Relaxed structures from a DFT study of HCOOH adsorbed on Mo(110) precovered with 10.7 CO per nm²

They can include metastable forms and reference structures, such as a clean host or a free molecule. Learned potentials proposed many of the starting structures, and made any amorphous part.

A slab (C13H2Mo64O14), relaxed in rev-vdW-DF2 with the first 32 atoms held:
93
Lattice="10.9074 0 0 -3.6358 10.2836 0 0 0 25" pbc="T T F"
Mo 0 0 6
Mo 2.727 0 6
Mo 5.454 0 6
Mo 8.181 0 6
Mo -0.909 2.571 6
Mo 1.818 2.571 6
Mo 4.545 2.571 6
Mo 7.272 2.571 6
Mo -1.818 5.142 6
Mo 0.909 5.142 6
Mo 3.636 5.142 6
Mo 6.363 5.142 6
Mo -2.727 7.713 6
Mo 0 7.713 6
Mo 2.727 7.713 6
Mo 5.454 7.713 6
Mo 0.909 1.285 8.226
Mo 3.636 1.285 8.226
Mo 6.363 1.285 8.226
Mo 9.089 1.285 8.226
Mo 0 3.856 8.226
Mo 2.727 3.856 8.226
Mo 5.454 3.856 8.226
Mo 8.181 3.856 8.226
Mo -0.909 6.427 8.226
Mo 1.818 6.427 8.226
Mo 4.545 6.427 8.226
Mo 7.272 6.427 8.226
Mo -1.818 8.998 8.226
Mo 0.909 8.998 8.226
Mo 3.636 8.998 8.226
Mo 6.363 8.998 8.226
Mo 8.194 0.012 10.442
Mo -0.875 2.573 10.424
Mo 1.829 2.568 10.436
Mo 7.296 2.596 10.446
Mo 6.334 5.14 10.441
Mo 8.164 7.701 10.432
Mo -0.927 10.279 10.43
Mo 7.268 10.281 10.443
Mo 4.533 2.567 10.458
Mo -1.819 5.141 10.493
Mo 3.639 5.146 10.455
Mo 0.936 5.171 10.478
Mo -0.007 7.71 10.489
Mo 2.73 7.704 10.466
Mo 5.441 7.713 10.453
Mo 1.814 10.28 10.471
Mo 8.178 3.818 12.607
Mo 0.893 9.019 12.601
Mo 6.354 1.245 12.683
Mo 9.054 1.227 12.675
Mo 0.905 1.255 12.675
Mo 3.641 1.317 12.701
Mo -0.025 3.782 12.664
Mo 2.719 3.842 12.691
Mo 5.482 3.846 12.695
Mo 1.802 6.402 12.691
Mo 4.521 6.398 12.71
Mo -0.899 6.466 12.686
Mo 7.282 6.456 12.668
Mo 3.604 8.943 12.692
Mo 6.344 9.005 12.69
Mo -1.818 9.056 12.671
C 5.679 0.08 14.243
C 6.329 3.165 14.416
C 8.175 6.16 14.415
C -0.907 3.752 14.48
C 2.103 4.396 14.518
C 5.162 5.691 14.514
O 0.523 6.755 14.505
C 3.827 8.075 14.514
C 8.546 0.845 14.614
C 3.451 1.971 14.63
C 6.829 8.652 14.643
C -1.121 9.249 14.552
C 0.575 1.3 14.699
O 1.832 10.052 15.37
O 6.63 2.992 15.532
O -1.2 3.726 15.61
O 8.415 6.092 15.577
O 8.377 0.689 15.749
O 1.931 4.591 15.66
O 5.313 5.544 15.66
O 3.773 7.917 15.672
O -0.88 9.313 15.69
O 0.493 1.295 15.849
O 3.485 2.118 15.778
C 0.736 6.84 15.757
O 6.944 8.565 15.791
H 1.731 7.113 16.127
H -1.064 6.422 16.29
O -0.157 6.667 16.662

A slab (C13H2Mo64O14), relaxed in rev-vdW-DF2 with the first 32 atoms held:
93
Lattice="10.9074 0 0 -3.6358 10.2836 0 0 0 25" pbc="T T F"
Mo 0 0 6
Mo 2.727 0 6
Mo 5.454 0 6
Mo 8.181 0 6
Mo -0.909 2.571 6
Mo 1.818 2.571 6
Mo 4.545 2.571 6
Mo 7.272 2.571 6
Mo -1.818 5.142 6
Mo 0.909 5.142 6
Mo 3.636 5.142 6
Mo 6.363 5.142 6
Mo -2.727 7.713 6
Mo 0 7.713 6
Mo 2.727 7.713 6
Mo 5.454 7.713 6
Mo 0.909 1.285 8.226
Mo 3.636 1.285 8.226
Mo 6.363 1.285 8.226
Mo 9.089 1.285 8.226
Mo 0 3.856 8.226
Mo 2.727 3.856 8.226
Mo 5.454 3.856 8.226
Mo 8.181 3.856 8.226
Mo -0.909 6.427 8.226
Mo 1.818 6.427 8.226
Mo 4.545 6.427 8.226
Mo 7.272 6.427 8.226
Mo -1.818 8.998 8.226
Mo 0.909 8.998 8.226
Mo 3.636 8.998 8.226
Mo 6.363 8.998 8.226
Mo 8.194 0.012 10.442
Mo -0.874 2.574 10.424
Mo 1.829 2.568 10.438
Mo 7.296 2.598 10.446
Mo 6.335 5.14 10.439
Mo 8.164 7.701 10.432
Mo -0.926 10.279 10.431
Mo 7.268 10.281 10.443
Mo 4.533 2.568 10.458
Mo -1.817 5.143 10.493
Mo 3.639 5.146 10.455
Mo 0.936 5.171 10.48
Mo -0.006 7.712 10.488
Mo 2.729 7.704 10.466
Mo 5.441 7.713 10.451
Mo 1.815 10.281 10.471
Mo 8.181 3.824 12.604
Mo 0.896 9.024 12.601
Mo 9.06 1.235 12.674
Mo 0.915 1.265 12.676
Mo 3.646 1.322 12.703
Mo 6.358 1.252 12.683
Mo -0.02 3.794 12.668
Mo 2.726 3.853 12.693
Mo 5.486 3.853 12.695
Mo 1.809 6.408 12.687
Mo 4.53 6.409 12.708
Mo -0.896 6.474 12.687
Mo 7.288 6.465 12.666
Mo 3.61 8.951 12.69
Mo 6.352 9.017 12.689
Mo -1.814 9.062 12.671
C 5.682 0.086 14.241
C 6.333 3.186 14.42
C 8.199 6.265 14.421
C -0.906 3.852 14.478
C 2.141 4.452 14.516
C 5.208 5.728 14.509
O 0.545 6.807 14.497
C 3.878 8.119 14.52
C -1.127 9.32 14.549
C 8.544 0.899 14.62
C 3.458 2.007 14.622
C 0.562 1.41 14.689
C 6.84 8.752 14.656
O 1.834 10.055 15.368
O 6.631 3.018 15.536
O -1.207 3.852 15.606
O 8.441 6.233 15.584
O 1.978 4.662 15.657
O 5.37 5.589 15.655
C 0.771 6.913 15.746
O 3.844 7.966 15.679
O -0.894 9.399 15.687
O 8.374 0.755 15.755
O 0.48 1.436 15.839
O 3.494 2.159 15.769
O 6.959 8.691 15.805
H 1.771 7.184 16.104
H -1.029 6.529 16.295
O -0.117 6.766 16.66

A slab (C13H2Mo64O14), relaxed in rev-vdW-DF2 with the first 32 atoms held:
93
Lattice="10.9074 0 0 -3.6358 10.2836 0 0 0 25" pbc="T T F"
Mo 0 0 6
Mo 2.727 0 6
Mo 5.454 0 6
Mo 8.181 0 6
Mo -0.909 2.571 6
Mo 1.818 2.571 6
Mo 4.545 2.571 6
Mo 7.272 2.571 6
Mo -1.818 5.142 6
Mo 0.909 5.142 6
Mo 3.636 5.142 6
Mo 6.363 5.142 6
Mo -2.727 7.713 6
Mo 0 7.713 6
Mo 2.727 7.713 6
Mo 5.454 7.713 6
Mo 0.909 1.285 8.226
Mo 3.636 1.285 8.226
Mo 6.363 1.285 8.226
Mo 9.089 1.285 8.226
Mo 0 3.856 8.226
Mo 2.727 3.856 8.226
Mo 5.454 3.856 8.226
Mo 8.181 3.856 8.226
Mo -0.909 6.427 8.226
Mo 1.818 6.427 8.226
Mo 4.545 6.427 8.226
Mo 7.272 6.427 8.226
Mo -1.818 8.998 8.226
Mo 0.909 8.998 8.226
Mo 3.636 8.998 8.226
Mo 6.363 8.998 8.226
Mo 8.186 0.003 10.449
Mo 10.898 0.019 10.435
Mo 7.275 2.552 10.445
Mo -1.81 5.122 10.43
Mo 0.915 5.126 10.449
Mo 0.007 7.686 10.418
Mo 2.735 7.714 10.428
Mo 5.444 7.731 10.416
Mo 1.831 10.27 10.439
Mo 2.721 0.005 10.485
Mo 1.819 2.594 10.473
Mo 4.537 2.584 10.489
Mo 10.003 2.555 10.453
Mo 3.617 5.146 10.451
Mo 6.359 5.158 10.489
Mo -2.723 7.712 10.489
Mo 3.639 1.295 12.615
Mo 5.42 3.884 12.608
Mo 1.847 6.424 12.634
Mo 7.256 6.447 12.612
Mo -1.798 8.999 12.621
Mo 6.369 1.305 12.686
Mo 9.064 1.28 12.73
Mo 0.013 3.88 12.67
Mo 8.195 3.886 12.669
Mo 4.528 6.43 12.691
Mo -0.88 6.463 12.674
Mo 0.96 9.026 12.658
Mo 3.635 9.003 12.674
Mo 6.355 8.991 12.664
Mo 0.887 1.266 12.76
Mo 2.708 3.858 12.786
C 5.329 2.087 14.243
C 2.048 0.601 14.314
C 7.517 4.607 14.427
C 8.12 1.584 14.516
C -0.082 1.771 14.497
C -0.542 4.551 14.501
C -1.259 7.323 14.466
C 4.701 5.828 14.612
C 6.869 8.717 14.612
C 1.182 9.474 14.639
C 1.733 6.6 14.661
C 4.021 8.774 14.671
O 2.609 3.691 14.877
O 2.354 0.447 15.442
O 5.098 2.325 15.391
O 7.322 4.873 15.547
O -1.335 7.598 15.596
O 7.888 1.671 15.655
O -0.201 1.895 15.655
O -0.662 4.706 15.653
O 4.69 5.596 15.75
O 1.705 6.637 15.816
O 7.05 8.645 15.752
O 4.109 8.718 15.821
O 1.263 9.659 15.776
C 2.335 3.675 16.095
H 1.425 4.142 16.493
H 3.89 2.722 16.55
O 3.083 3.112 16.992

A slab (C13H2Mo64O14), relaxed in rev-vdW-DF2 with the first 32 atoms held:
93
Lattice="10.9074 0 0 -3.6358 10.2836 0 0 0 25" pbc="T T F"
Mo 0 0 6
Mo 2.727 0 6
Mo 5.454 0 6
Mo 8.181 0 6
Mo -0.909 2.571 6
Mo 1.818 2.571 6
Mo 4.545 2.571 6
Mo 7.272 2.571 6
Mo -1.818 5.142 6
Mo 0.909 5.142 6
Mo 3.636 5.142 6
Mo 6.363 5.142 6
Mo -2.727 7.713 6
Mo 0 7.713 6
Mo 2.727 7.713 6
Mo 5.454 7.713 6
Mo 0.909 1.285 8.226
Mo 3.636 1.285 8.226
Mo 6.363 1.285 8.226
Mo 9.089 1.285 8.226
Mo 0 3.856 8.226
Mo 2.727 3.856 8.226
Mo 5.454 3.856 8.226
Mo 8.181 3.856 8.226
Mo -0.909 6.427 8.226
Mo 1.818 6.427 8.226
Mo 4.545 6.427 8.226
Mo 7.272 6.427 8.226
Mo -1.818 8.998 8.226
Mo 0.909 8.998 8.226
Mo 3.636 8.998 8.226
Mo 6.363 8.998 8.226
Mo 8.202 0.004 10.449
Mo 10.903 0 10.448
Mo -0.879 2.607 10.444
Mo 1.845 2.565 10.416
Mo 8.161 7.708 10.437
Mo -0.926 10.277 10.426
Mo 5.457 0 10.471
Mo 4.532 2.573 10.451
Mo 7.259 2.553 10.47
Mo 3.643 5.148 10.452
Mo 6.351 5.133 10.461
Mo 0.93 5.156 10.491
Mo 9.073 5.155 10.46
Mo -0.03 7.681 10.454
Mo 2.729 7.709 10.473
Mo 5.448 7.716 10.457
Mo 0.909 1.272 12.646
Mo 6.377 1.277 12.638
Mo 0.016 3.805 12.582
Mo 0.932 9.08 12.637
Mo 9.05 1.226 12.705
Mo 3.659 1.335 12.682
Mo 2.719 3.832 12.678
Mo 5.483 3.849 12.709
Mo 8.224 3.86 12.697
Mo 1.785 6.404 12.674
Mo 4.512 6.388 12.723
Mo -0.892 6.47 12.653
Mo 7.283 6.459 12.684
Mo 3.624 8.944 12.717
Mo 6.356 8.994 12.699
Mo -1.796 9.057 12.677
C 9.297 3.388 14.341
C 1.855 9.847 14.302
C 6.342 3.113 14.406
C 8.121 5.922 14.407
C 2.095 4.21 14.544
C 5.046 5.581 14.522
O 0.49 6.54 14.504
C 3.945 8.06 14.532
C -0.968 9.069 14.519
C 8.68 0.562 14.586
C 6.965 8.491 14.576
C 0.716 1.167 14.687
C 3.611 1.886 14.651
O 9.716 3.341 15.44
O 2.034 10.113 15.439
O 6.58 2.837 15.518
O 8.385 5.827 15.562
O 8.539 0.394 15.726
O 1.857 4.335 15.68
O 5.158 5.403 15.67
O 3.917 7.904 15.689
O 7.114 8.384 15.723
O -0.733 9.08 15.662
O 0.667 1.115 15.837
O 3.667 2.015 15.798
C 0.696 6.626 15.755
H 1.684 6.922 16.129
H -1.087 6.147 16.284
O -0.188 6.407 16.66

A slab (C13H2Mo64O14), relaxed in rev-vdW-DF2 with the first 32 atoms held:
93
Lattice="10.9074 0 0 -3.6358 10.2836 0 0 0 25" pbc="T T F"
Mo 0 0 6
Mo 2.727 0 6
Mo 5.454 0 6
Mo 8.181 0 6
Mo -0.909 2.571 6
Mo 1.818 2.571 6
Mo 4.545 2.571 6
Mo 7.272 2.571 6
Mo -1.818 5.142 6
Mo 0.909 5.142 6
Mo 3.636 5.142 6
Mo 6.363 5.142 6
Mo -2.727 7.713 6
Mo 0 7.713 6
Mo 2.727 7.713 6
Mo 5.454 7.713 6
Mo 0.909 1.285 8.226
Mo 3.636 1.285 8.226
Mo 6.363 1.285 8.226
Mo 9.089 1.285 8.226
Mo 0 3.856 8.226
Mo 2.727 3.856 8.226
Mo 5.454 3.856 8.226
Mo 8.181 3.856 8.226
Mo -0.909 6.427 8.226
Mo 1.818 6.427 8.226
Mo 4.545 6.427 8.226
Mo 7.272 6.427 8.226
Mo -1.818 8.998 8.226
Mo 0.909 8.998 8.226
Mo 3.636 8.998 8.226
Mo 6.363 8.998 8.226
Mo -0.001 0.005 10.44
Mo 2.713 -0.001 10.432
Mo -0.883 2.605 10.44
Mo 1.847 2.561 10.422
Mo 7.281 2.585 10.419
Mo 5.455 7.71 10.447
Mo 8.167 7.705 10.432
Mo 8.188 0 10.471
Mo 4.537 2.565 10.46
Mo 3.641 5.145 10.454
Mo 6.344 5.136 10.461
Mo -1.826 5.168 10.461
Mo 0.921 5.154 10.501
Mo -0.006 7.702 10.492
Mo 2.742 7.71 10.48
Mo 1.803 10.28 10.46
Mo 0.003 3.806 12.578
Mo 0.901 9.013 12.597
Mo 3.64 8.984 12.627
Mo 0.883 1.242 12.659
Mo 6.32 1.246 12.676
Mo 9.048 1.214 12.696
Mo 3.634 1.293 12.699
Mo 2.708 3.797 12.685
Mo 5.472 3.826 12.714
Mo 8.194 3.831 12.682
Mo 1.784 6.41 12.716
Mo 7.279 6.446 12.678
Mo -0.919 6.459 12.681
Mo -1.827 9.042 12.669
Mo 6.345 8.962 12.689
Mo 4.514 6.38 12.757
C 5.578 0.08 14.194
C 9.221 3.347 14.349
C 3.475 7.364 14.271
C 8.081 5.899 14.406
C 8.485 0.455 14.494
C 6.245 3.062 14.453
C 1.973 4.178 14.508
C 5.183 5.604 14.533
O 0.398 6.542 14.52
C 6.717 8.403 14.616
C -1.174 9.044 14.576
C 0.483 1.097 14.66
C 3.352 1.8 14.66
O 1.757 9.94 15.291
O 3.279 7.615 15.416
O 9.596 3.283 15.462
O 8.28 0.199 15.611
O 6.46 2.829 15.577
O 1.691 4.304 15.636
O 8.287 5.783 15.572
O 5.316 5.47 15.682
O -0.943 9.054 15.715
O 0.375 1.019 15.807
O 3.343 1.903 15.811
C 0.564 6.581 15.784
O 6.793 8.261 15.763
H 1.541 6.864 16.186
H -1.241 6.09 16.265
O -0.343 6.343 16.658
